{"compound": "intermediate of the gas-phase ligand exchange Rh(hfac)(CO)2 + Si2H6 → RhH(CO)2 + CF3C(O)CHC(CF3)OSiH2SiH3", "system": "singlet, whose only reacting bonds are the old Rh-O and the new Rh-H; hfac: hexafluoroacetylacetonate", "method": "PW6B95-D3(BJ)//ωB97X-D3(BJ)", "remark": "not checked against measurements", "enthalpy change from the free reactants at 298 K [kJ/mol]": -2.7}